crystal & symmetry & theory & calculated lowest direct band-gap energy E_dir [eV] \\
\hline
cubic SrF2 & Fm-3m & HSE06+SOC & 8.870 \\